Computed values

According to r2SCAN+rVV10, TiF4 adsorbed at the bare (-111) face of monoclinic HfO2 (associative (non-dissociative) adsorption at 0.76 nm⁻²) has a length of the shortest adsorbate-to-surface F-Hf bond of 2.12 Å, a length of the shortest adsorbate-to-surface Ti-O bond of 1.82 Å and a largest Δd(Ti-F) on adsorption of 0.311 Å. At the ωB97M-V/SMD//B3LYP-D4 level, TS2 of acidic (H3O⁺) aqueous hydrolysis of the Si–N bond, SiF3–N(SiH3)2 Si3N4 model cluster (4 further explicit waters, etchant at 1 mol/L, associative path; at this point: 2 H transfers) shows a Wiberg bond index (WBI) for the Si-N bond to the departing group of 0.62, an intrinsic atomic orbital partial charge on the central silicon atom of 1.99 e and an IAO-derived partial atomic charge on the N being displaced of -1.23 e. At the r2SCAN with half a core hole level, an O atom (neighbours Zn at 2.10 Å (which has 4 O), In at 2.19 Å (5 O), Zn at 2.21 Å (5 O), In at 2.30 Å (6 O); 2.35 Å from the defect) at an O vacancy (charge +2; the missing O was bonded to 2 In and 2 Zn; nearest metals Zn at 2.1 Å, In at 2.3 Å, Zn at 2.5 Å, In at 3.0 Å and In at 3.6 Å) in amorphous In-Zn oxide (In:Zn = 1:1) (remark: such values missed their lab check; a learned potential made the glass; includes a lasting rearrangement of the glass) shows an O K-edge absorption onset shift relative to the same atom without the defect of -0.16 eV and a shift in the center of gravity of the O K-edge absorption relative to the same atom without the defect of -0.58 eV. According to HSE06-D3(BJ)//r2SCAN+rVV10, the reaction Ga(C2H5)3(g) → Ga(C2H5)2* + C2H5* (dissociative adsorption; Ga(C2H5)2 goes to the N atom and C2H5 to the In atom) at two top atoms that face each other across a trough (bare In and bare N) on clean (10-10) face of InN (surface cell area 1.61 nm²) (remark: r2SCAN+rVV10 missed its lab check on barriers) has an activation barrier relative to the adsorbed state of 0.07 eV, a ΔETS with reactants at infinite separation as reference of -2.32 eV and a ΔE‡_rev of 0.30 eV.